{"compound": "Lu2MgO6Sn", "space_group": "R-3", "method": "r2SCAN meta-GGA", "me* [m_0]": 0.38}